O vacancy near the interface of orthorhombic HfO₂(100) on amorphous SiO₂, 5.8 Å into the orthorhombic HfO2 from interface 1, at a site bonded to 3 Hf, Fermi level at the VBM of orthorhombic HfO2, against O2 molecules by HSE (remark: one site in one model; not checked against measurements) -> defect formation energy in charge state +2 -1.19 eV, defect formation energy in charge state +1 2.48 eV, defect formation energy in charge state 0 6.58 eV, defect formation energy in charge state -1 11.90 eV, defect formation energy in charge state -2 17.23 eV
single Ta adatom on the Ir(110) surface by GGA-PBEsol -> nearest-neighbor Ir distance at the lowest-energy site 2.50 Å, height above the topmost atom of the clean surface at the most stable adsorption site 1.27 Å, Bader partial charge at the energetically preferred site 1.22 e, absolute Hirshfeld spin moment of the adatom at its most stable site 0.00 Bohr magnetons
InGaZnO₄ in a low-density amorphous state at 4.75 g/cm³, Zn atom (neighbours O at 1.93, 2.01 and 2.08 Å; H at 1.58 Å; nearest metal Zn at 3.07 Å; 1.58 Å from the defect) at two interstitial H from a split H2 (charge 0; as one H on metal and a hydroxyl; the metals nearest to either H are Zn at 1.6 Å, Ga at 2.5 Å, Zn at 2.5 Å, Ga at 3.2 Å and In at 3.7 Å) by LAK on r2SCAN geometries (remark: such values missed their lab check; a learned potential made the glass; the sign means little, as η is near 1) -> ⁶⁷Zn C_Q 24.5 MHz, asymmetry parameter of the nuclear quadrupole interaction 0.86
RhAl (Pm-3m), Pt on Rh's site, rich limits set by the pure elements or spontaneous vacancies, ignoring other compounds by RPBE on r2SCAN geometries (remark: not checked against measurements) -> solution energy of Pt under Rh-rich conditions, relative to bulk Pt 0.26 eV, solution energy of Pt under Al-rich conditions, relative to bulk Pt -1.33 eV
hexagonal niobium disilicide (NbSi₂) (P6₂22), vacancy-mediated Mn diffusion, replacing niobium, with a niobium-site vacancy as its partner by r²SCAN (remark: not checked against measurements; an upper bound; a lower path may be missing; activation energies built on it missed their lab check) -> migration energy for three-dimensional diffusion 4.71 eV, energy of the highest solute–vacancy exchange transition state above the lowest-energy solute–vacancy pair 4.28 eV
c-BN:C (F-43m) with C_B on 3.12% of B sites, 2.7×10²¹ cm⁻³, periodic doping, neutral charge state, lattice vectors held at pristine r2SCAN values, 3m symmetry at the dopant, SOC off by LAK on r2SCAN geometries (remark: not checked against measurements) -> supercell magnetic moment per dopant atom 1 Bohr magnetons, local spin moment m_C 0.46 Bohr magnetons, mag. moment on the atoms bonded to C 0.12 Bohr magnetons
OH-terminated SiO₂(101) (α-cristobalite, single silanols, 4.9 OH nm⁻²), etch step (*CH2)SiF(CH3)2 + HF(g) + H2O(g) → *CH3 + H2O(g) + SiF2(CH3)2(g) (HF breaking the last Si-C back bond, with H2O as the proton's relay), simulation box with 1.63 nm² in-plane area by HSE06-D3(BJ)//r2SCAN+rVV10 with a ωB97M-V cluster correction (remark: r2SCAN+rVV10 missed its lab check on barriers) -> activation barrier relative to the adsorbed reactants 2.05 eV, ETS (relative to separated reactants) 0.85 eV, reverse barrier from the adsorbed products 2.95 eV
the reaction N2H4* → NH2NH* + H* on Rh(111) precovered with 1.9 (MeCp) per nm², 1.57 nm² cell by harmonic transition-state theory on optB88-vdW//rev-vdW-DF2 (remark: the same calculation in rev-vdW-DF2 missed its lab check on clean surfaces' barriers; any barrier to entering the layer is left out) -> log10 of the reactive sticking probability at 300 °C, assuming no blocking by the layer -0.2